DFT results

With transition-state theory on optB88-vdW//r2SCAN+rVV10, we obtain for MoCl5 adsorbed on a full inhibitor layer of butylamine (bound by BuNH2 → C4H11N*; 1.7 per nm²), less one molecule per cell, on amorphous Si$_{3}$N$_{4}$ surface with 4.3 NH$_{2}$ nm⁻² and 4.3 NH nm⁻² (A = 1.16 nm² per cell) (remark: not checked against measurements; a better pose may have been missed; one patch of a glass that a learned potential made; the slab has a lower form; with estimated vibrations) an E$_{a}$(molecular desorption, 400 °C) in the Arrhenius rate law of 1.93 eV, a log10 of the molecular desorption rate constant in s⁻¹ at 250 °C of 0.4, a log10 of the molecular desorption rate constant in s⁻¹ at 400 °C of 4.6 and a log10 of the molecular desorption rate constant in s⁻¹ at 550 °C of 7.2.
Calculations on bis(ethylcyclopentadienyl)ruthenium adsorbed on a full inhibitor layer of iodoethane (bound by EtI → C2H4* + I* + ½ H2; 2.5 per nm²), less one molecule per cell, on pristine Ru(0001) (A = 1.57 nm² per cell) with transition-state theory on optB88-vdW//r2SCAN+rVV10 (remark: not checked against measurements; with estimated vibrations) yield an E$_{a}$(molecular desorption, 250 °C) in the Arrhenius rate law of 1.36 eV, a log10 of the molecular desorption rate constant in s⁻¹ at 150 °C of 2.3, a log10 of the molecular desorption rate constant in s⁻¹ at 250 °C of 5.4 and a log10 of the molecular desorption rate constant in s⁻¹ at 350 °C of 7.5.
Calculations on triethylaluminium adsorbed on a full inhibitor layer of (dimethylamino)trimethylsilane (bound by SiMe3(NMe2) + H* → SiC3H9* + C2H7N; 2.8 per nm²) on amorphous SiO2 with 4.1 OH per nm² (1.45 nm² cell) with transition-state theory on r2SCAN+rVV10 (remark: not checked against measurements; one patch of a glass that a learned potential made; the slab has a lower form; with estimated vibrations) yield an E$_{a}$(molecular desorption, 250 °C) in the Arrhenius rate law of 0.59 eV, a log10 of the prefactor of molecular desorption in s⁻¹ at 250 °C of 17.5, a log10 of the molecular desorption rate constant in s⁻¹ at 150 °C of 10.5, a log10 of the molecular desorption rate constant in s⁻¹ at 250 °C of 11.9 and a log10 of the molecular desorption rate constant in s⁻¹ at 350 °C of 12.8.
With transition-state theory on rev-vdW-DF2//r2SCAN+rVV10, we obtain for N,N-dimethylaniline adsorbed on pristine W(110) (A = 1.13 nm² per cell) (remark: this method missed its lab check on desorption) an E$_{a}$(molecular desorption, 250 °C) in the Arrhenius rate law of 3.29 eV, a log10 of the molecular desorption rate constant in s⁻¹ at 150 °C of -18.7, a log10 of the molecular desorption rate constant in s⁻¹ at 250 °C of -11.2, a log10 of the molecular desorption rate constant in s⁻¹ at 350 °C of -6.1 and a log10 of the molecular desorption rate constant in s⁻¹ at 450 °C of -2.5.
With transition-state theory on optB88-vdW//r2SCAN+rVV10, we obtain for WF6 adsorbed on a full inhibitor layer of acetylacetone (enol) (bound by Hacac → C5H7O2* + ½ H2; 3.4 per nm²) on bare TiN(100) surface (A = 1.78 nm² per cell) (remark: not checked against measurements; each molecule is taken to wait as the bound ion; its electronic state is in doubt; the adsorbed precursor is ionized, so this holds only at about one per cell; with estimated vibrations) an E$_{a}$(molecular desorption, 400 °C) in the Arrhenius rate law of 1.10 eV, a log10 of the molecular desorption rate constant in s⁻¹ at 250 °C of 4.9, a log10 of the molecular desorption rate constant in s⁻¹ at 400 °C of 7.3 and a log10 of the molecular desorption rate constant in s⁻¹ at 550 °C of 8.7.
Calculations on trichloro(cyclopentadienyl)hafnium adsorbed on amorphous Al2O3 with 7.2 OH per nm² (1.11 nm² cell) with transition-state theory on r2SCAN+rVV10 (remark: not checked against measurements; includes a surface proton's move; one patch of a glass that a learned potential made; the slab has a lower form) yield an E$_{a}$(molecular desorption, 250 °C) in the Arrhenius rate law of 1.74 eV, a log10 of the prefactor of molecular desorption in s⁻¹ at 250 °C of 19.0, a log10 of the molecular desorption rate constant in s⁻¹ at 150 °C of -1.8, a log10 of the molecular desorption rate constant in s⁻¹ at 250 °C of 2.2, a log10 of the molecular desorption rate constant in s⁻¹ at 350 °C of 4.9 and a log10 of the molecular desorption rate constant in s⁻¹ at 450 °C of 6.8.
Calculations on MoCl5 adsorbed on a full inhibitor layer of (dimethylamino)trimethylsilane (bound by SiMe3(NMe2) → SiC3H9* + C2H6N*; 1.3 per nm²), less one molecule per cell, on bare TiSi$_{2}$(001) in the C54 phase (A = 1.57 nm² per cell) with transition-state theory on r2SCAN+rVV10 (remark: not checked against measurements; the inhibitors move aside, over an unknown barrier; the slab has a lower form; with estimated vibrations) yield an E$_{a}$(molecular desorption, 400 °C) in the Arrhenius rate law of 7.54 eV, a log10 of the prefactor of molecular desorption in s⁻¹ at 400 °C of 19.4, a log10 of the molecular desorption rate constant in s⁻¹ at 250 °C of -53.3, a log10 of the molecular desorption rate constant in s⁻¹ at 400 °C of -37.1 and a log10 of the molecular desorption rate constant in s⁻¹ at 550 °C of -26.8.
With transition-state theory on ωB97M-V//r2SCAN+rVV10, we obtain for tricarbonyl(trimethylenemethane)ruthenium adsorbed on a full inhibitor layer of butylphosphonic acid (bound by BuPO3H2 + OH* → PC4H10O3* + H2O; 3.4 per nm²) on amorphous TiO$_{2}$ surface with an OH density of 4.1 nm⁻² (A = 1.46 nm² per cell) (remark: not checked against measurements; one patch of a glass that a learned potential made; with estimated vibrations) an E$_{a}$(molecular desorption, 250 °C) in the Arrhenius rate law of 0.68 eV, a log10 of the molecular desorption rate constant in s⁻¹ at 150 °C of 9.4, a log10 of the molecular desorption rate constant in s⁻¹ at 250 °C of 11.0 and a log10 of the molecular desorption rate constant in s⁻¹ at 350 °C of 12.0.
With transition-state theory on r2SCAN+rVV10, we obtain for tetrakis(dimethylamido)hafnium adsorbed on a full inhibitor layer of trichloro(propyl)silane (bound by Si(nPr)Cl3 → SiC3H7Cl2* + Cl*; 2.0 per nm²), less one molecule per cell, on pristine Cu(111) (A = 1.48 nm² per cell) (remark: not checked against measurements; with estimated vibrations) an E$_{a}$(molecular desorption, 250 °C) in the Arrhenius rate law of 1.14 eV, a log10 of the prefactor of molecular desorption in s⁻¹ at 250 °C of 19.1, a log10 of the molecular desorption rate constant in s⁻¹ at 150 °C of 5.5, a log10 of the molecular desorption rate constant in s⁻¹ at 250 °C of 8.1 and a log10 of the molecular desorption rate constant in s⁻¹ at 350 °C of 9.9.
Calculations on butanethiol adsorbed on amorphous HfO$_{2}$ surface with an OH density of 6.7 nm⁻² (A = 1.19 nm² per cell) with transition-state theory on ωB97M-V//r2SCAN+rVV10 (remark: not checked against measurements; one patch of a glass that a learned potential made) yield an E$_{a}$(molecular desorption, 250 °C) in the Arrhenius rate law of 1.05 eV, a log10 of the molecular desorption rate constant in s⁻¹ at 150 °C of 5.3, a log10 of the molecular desorption rate constant in s⁻¹ at 250 °C of 7.7, a log10 of the molecular desorption rate constant in s⁻¹ at 350 °C of 9.3 and a log10 of the molecular desorption rate constant in s⁻¹ at 450 °C of 10.5.
Calculations on bis(ethylcyclopentadienyl)ruthenium adsorbed on a full inhibitor layer of butanethiol (bound by BuSH + OH* → C4H9S* + H2O; 3.0 per nm²), less one molecule per cell, on m-ZrO$_{2}$(-111) hydroxylated with 4.5 bridging OH nm⁻² (A = 1.33 nm² per cell) with transition-state theory on HSE06-D3(BJ)//r2SCAN+rVV10 (remark: not checked against measurements; with estimated vibrations) yield an E$_{a}$(molecular desorption, 250 °C) in the Arrhenius rate law of 1.20 eV, a log10 of the molecular desorption rate constant in s⁻¹ at 150 °C of 3.9, a log10 of the molecular desorption rate constant in s⁻¹ at 250 °C of 6.7 and a log10 of the molecular desorption rate constant in s⁻¹ at 350 °C of 8.5.
With transition-state theory on HSE06-D3(BJ)//r2SCAN+rVV10, we obtain for MoCl5 adsorbed on a full inhibitor layer of ethanol (bound by EtOH + OH* → C2H5O* + H2O; 4.7 per nm²), less one molecule per cell, on amorphous Ta2O5 with 4.7 OH per nm² (1.27 nm² cell) (remark: not checked against measurements; it binds more strongly between the inhibitors; one patch of a glass that a learned potential made; rates may be too high at low temperature; the slab has a lower form; with estimated vibrations) an E$_{a}$(molecular desorption, 400 °C) in the Arrhenius rate law of 1.12 eV, a log10 of the molecular desorption rate constant in s⁻¹ at 250 °C of 6.1, a log10 of the molecular desorption rate constant in s⁻¹ at 400 °C of 8.5 and a log10 of the molecular desorption rate constant in s⁻¹ at 550 °C of 10.0.